Calculated properties

At the r2SCAN ΔSCF on r2SCAN+rVV10 geometries level, a C atom (in C9H24HfN3; bonded to 2 H, N and C; one of 3 alike) of the adsorbed product of the step O-H* + Hf(NEtMe)4 → O-Hf(NEtMe)3* + HNEtMe on hydroxylated α-Al$_{2}$O$_{3}$(0001) (5.1 terminal OH/nm², 5.1 bridging OH/nm²) (coverage 0.73 per nm²) (remark: its lab check passed, but had no case like this; the product may have lower forms) shows a C 1s core ionization energy (relative to the vacuum level of the surface with no adsorbate, calibrated using one experimental peak) of 290.43 eV.
According to HSE06 ΔSCF on r2SCAN+rVV10 geometries, a C atom (in a molecule with no bond to the surface; bonded to H, O and 2 C) of intact adsorbed iPrOH on OH-terminated α-quartz SiO$_{2}$(0001) with 9.7 OH nm⁻² as geminal silanols (coverage 0.70 per nm²) (remark: its lab check passed, but had no case like this) has a C 1s core ionization energy (relative to the vacuum level of the surface with no adsorbate, calibrated using one experimental peak) of 292.11 eV.
At the r2SCAN ΔSCF on r2SCAN+rVV10 geometries level, a C atom (in C4H10Ga; bonded to 3 H and C; 1.4 Å above the adsorbate-free surface's top heavy atom) of the adsorbed product of the step O-H* + GaEt3 → O-GaEt2* + C2H6 on hydroxylated ($\bar{1}$11) surface of monoclinic HfO$_{2}$ with 2.3 terminal and 2.3 bridging OH groups per nm² (coverage 0.76 per nm²) (remark: its lab check passed, but had no case like this; the product may have lower forms) shows a C 1s core ionization energy (relative to the vacuum level of the surface with no adsorbate, calibrated using one experimental peak) of 289.77 eV.